Calculated properties

At the rev-vdW-DF2 level, the reaction Al(hfac)* → Al* + hfac* on Al/Cu-terminated η2-CuAl(001) (axes b < c < a) (hfac: hexafluoroacetylacetonate) (remark: this method missed its lab check; the barrier may be too low, as DFT didn't follow the whole path) shows a reaction barrier measured from the adsorbed reactant of 1.42 eV. According to rev-vdW-DF2, the reaction Rh(C2H4)2(acac)* → Rh(CH3C(O)CHC(CH2)O)(C2H4)2* + H* on Rh(211) precovered with 4.5 Si per nm² (1.78 nm² cell, acac: acetylacetonate) (remark: this method missed its lab check on clean surfaces' barriers) has a reaction barrier measured from the adsorbed reactant of 0.58 eV and an apparent activation barrier, referenced to the gas-phase reactant of -2.34 eV. At the rev-vdW-DF2 level, MoOCl₃(a) → MoOCl₂(a) + Cl(a) on the Mo(110) surface with a preadsorbed boron density of 23.2 atoms/nm² (simulation cell of 1.12 nm² in the surface plane) (remark: this method missed its lab check on clean surfaces' barriers) shows a reaction barrier measured from the adsorbed reactant of 0.25 eV, an apparent activation barrier, referenced to the gas-phase reactant of -3.15 eV and an E_TS(covered) − E_TS(clean), both relative to the gas phase of 2.01 eV. According to RPBE//rev-vdW-DF2, the reaction CH₃CHCH₂* → CH₂CHCH₂* + H* on Si-terminated PtSi(011) (axes b < a < c) precovered with 15.8 Si per nm² (simulation cell of 1.58 nm² in the surface plane) (remark: the surface itself rearranges; the barrier may be too high, as the path starts above the reactants' lowest state; the search may have missed a lower arrangement of the layer) has a reaction barrier measured from the adsorbed reactant of 1.81 eV. At the RPBE//rev-vdW-DF2 level, the splitting of adsorbed CHCHCCHCH into adsorbed CHCHCCHC and one hydrogen adatom on the silicon-terminated (210) face of HfSi (axis lengths b < c < a) shows a reaction barrier measured from the adsorbed reactant of 1.05 eV. At the rev-vdW-DF2 level, the elementary step CH₃CH(CH₃)OH* → CH₃C(CH₃)OH* + H* on CH₂CHCH₂-covered Ir(111) with 2.9 preadsorbed CH₂CHCH₂ per nm² (simulation cell of 1.03 nm² in the surface plane) (remark: this method missed its lab check on clean surfaces' barriers; the layer rearranges into a higher form than its reference, and a lower one may exist) shows a reaction barrier measured from the adsorbed reactant of 1.08 eV, an apparent activation barrier, referenced to the gas-phase reactant of 0.49 eV and an E_TS(covered) − E_TS(clean), both relative to the gas phase of 0.55 eV. At the RPBE//rev-vdW-DF2 level, the surface reaction SiH₃Cl(ads) → SiH₃(ads) + Cl(ads) on Ni/Si-terminated NiSi(111) initially covered with CO at 8.6 per nm² (simulation cell of 1.16 nm² in the surface plane) (remark: the surface itself rearranges; the barrier may be too high, as the path starts above the reactants' lowest state; the layer rearranges into a higher form than its reference, and a lower one may exist; the reactant is unbound in this method, so this means little) shows a reaction barrier measured from the adsorbed reactant of 2.36 eV. According to optB88-vdW//rev-vdW-DF2, the reaction HCOOH* → COOH* + H* on Ru(0001) precovered with 1.9 (MeCp) per nm² (1.59 nm² cell) (remark: the same calculation in rev-vdW-DF2 missed its lab check on clean surfaces' barriers) has a reaction barrier measured from the adsorbed reactant of 0.33 eV and a reverse activation barrier from the separately adsorbed products of 1.19 eV. According to rev-vdW-DF2, the reaction Al(iPr-amd)(CH3)2* → Al(CH3)2* + iPr-amd* on Co(0001) (iPr-amd: N,N'-diisopropylacetamidinate) (remark: this method missed its lab check; the barrier may be far too high, as the path may not begin at the reactant's lowest pose; only an estimate, as no saddle converged) has a reaction barrier measured from the adsorbed reactant of 1.03 eV and an apparent activation barrier, referenced to the gas-phase reactant of -0.06 eV. At the r²SCAN+rVV10//rev-vdW-DF2 level, the reaction Zr(CH3O)(MeCp)2* → Zr(CH3O)(MeCp)* + (MeCp)* on Si-terminated ZrSi2(021) (axes c < a < b) (remark: the same calculation in rev-vdW-DF2 missed its lab check; a much lower path may exist) shows a reaction barrier measured from the adsorbed reactant of 1.19 eV. At the r²SCAN+rVV10//rev-vdW-DF2 level, the reaction Al(CH3)2Cl2* → Al(CH3)2Cl* + Cl* on Al-terminated Ni2Al3(10-11) (remark: the same calculation in rev-vdW-DF2 missed its lab check) shows a reaction barrier measured from the adsorbed reactant of 0.11 eV. According to r²SCAN+rVV10//rev-vdW-DF2, COH* → CO* + H* on the Al-terminated NiAl(100) surface (remark: the same calculation in rev-vdW-DF2 missed its lab check; only an estimate, as no saddle converged) has a reaction barrier measured from the adsorbed reactant of 0.74 eV. At the RPBE//rev-vdW-DF2 level, the reaction Al(N(CH3)2)2Cl* → Al(N(CH3)2)2* + Cl* on Al/Cu-terminated θ-CuAl2(101) (remark: the top lies below the separated reactants or products) shows a reaction barrier measured from the adsorbed reactant of 0.38 eV and an apparent activation barrier, referenced to the gas-phase reactant of -0.52 eV. At the RPBE//rev-vdW-DF2 level, the reaction SiICH3* → CH3* + SiI* on Si-terminated C49-TiSi2(021) (axes a < c < b) shows a reaction barrier measured from the adsorbed reactant of 1.34 eV. At the RPBE//rev-vdW-DF2 level, the elementary step Si₂Cl₆* → SiCl₂SiCl₃* + Cl* on the Si termination of CoSi₂(111) at 5.4 nm⁻² Co precoverage (simulation cell of 1.12 nm² in the surface plane) (remark: the saddle is mainly another motion than the bond's breaking; the reactant is unbound in this method, so this means little) shows a reaction barrier measured from the adsorbed reactant of 0.24 eV. According to optB88-vdW//rev-vdW-DF2, the reaction Mo(HN(CH3)2)(N(CH3)2)2(NH2)* → Mo(N(CH3)2)2(NH2)* + HN(CH3)2* on Mo/N-terminated β-Mo2N(001) (remark: the same calculation in rev-vdW-DF2 missed its lab check; the program warned about an electronic state; only an estimate, as no saddle converged) has a reaction barrier measured from the adsorbed reactant of 0.82 eV. At the RPBE//rev-vdW-DF2 level, the reaction RuCp2* → Ru(Cp)* + (Cp)* on Al-terminated RuAl(100) precovered with 16.1 H per nm² (simulation cell of 1.61 nm² in the surface plane) (remark: the saddle is mainly another motion than the bond's breaking) shows a reaction barrier measured from the adsorbed reactant of 1.64 eV. According to r²SCAN+rVV10//rev-vdW-DF2, the reaction ScCp2Cl* → Sc(cyclo[CCHCHCHCH])CpCl* + H* on Al/Sc-terminated Al3Sc(111) precovered with 10.3 H per nm² (simulation cell of 2.03 nm² in the surface plane) (remark: the same calculation in rev-vdW-DF2 missed its lab check on clean surfaces' barriers) has a reaction barrier measured from the adsorbed reactant of 1.28 eV and an E_TS(covered) − E_TS(clean), both relative to the gas phase of 0.95 eV. According to r²SCAN+rVV10//rev-vdW-DF2, CH₃N(ads) → CH₃(ads) + N(ads) on tetragonal MoSi₂(110) (Mo/Si termination) (remark: the same calculation in rev-vdW-DF2 missed its lab check) has a reaction barrier measured from the adsorbed reactant of 1.60 eV. At the optB88-vdW//rev-vdW-DF2 level, the reaction Co(CH3CH(CH2)NC(CH3)NCH(CH3)CH3)* → Co* + CH3CH(CH2)NC(CH3)NCH(CH3)CH3* on Co/Si-terminated CoSi(100) precovered with 15.4 Si per nm² (simulation cell of 1.56 nm² in the surface plane) (remark: the same calculation in rev-vdW-DF2 missed its lab check on clean surfaces' barriers; the surface itself rearranges; the layer rearranges into a higher form than its reference, and a lower one may exist; the layer is metastable) shows a reaction barrier measured from the adsorbed reactant of 1.16 eV. At the rev-vdW-DF2 level, the reaction Ni(CH2CHCH2)2* → Ni(CH2CHCH2)* + CH2CHCH2* on Ni-terminated δ-Ni2Si(100) (axes b < a < c) precovered with 2.9 N(CH3)2 per nm² (1.05 nm² cell) (remark: this method missed its lab check on clean surfaces' barriers; the layer rearranges into a higher form than its reference, and a lower one may exist; an adsorbed state may be short-lived; DFT didn't follow the whole path) shows a reaction barrier measured from the adsorbed reactant of 0.32 eV. At the RPBE//rev-vdW-DF2 level, the reaction Ti(N(CH3)2)Cl* → Ti(N(CH3)2)* + Cl* on Si/Ti-terminated Ti5Si3(0001) (remark: the program warned about an electronic state) shows a reaction barrier measured from the adsorbed reactant of 0.46 eV. At the r²SCAN+rVV10//rev-vdW-DF2 level, the dissociation of adsorbed CH₃NNH into adsorbed CH₃NN and H on Pt(111) (remark: the same calculation in rev-vdW-DF2 missed its lab check) shows a reaction barrier measured from the adsorbed reactant of 0.65 eV and an apparent activation barrier, referenced to the gas-phase reactant of -1.33 eV. At the optB88-vdW//rev-vdW-DF2 level, HCl* dissociation to Cl* + H* on Si-terminated NbSi₂(101̄2) at a preadsorbed F density of 13.7 nm⁻² (simulation cell of 1.53 nm² in the surface plane) (remark: the same calculation in rev-vdW-DF2 missed its lab check on clean surfaces' barriers; the surface itself rearranges; the layer rearranges into a higher form than its reference, and a lower one may exist; may include a further rebuilding of the surface) shows a reaction barrier measured from the adsorbed reactant of 0.37 eV and a reverse activation barrier from the separately adsorbed products of 1.34 eV.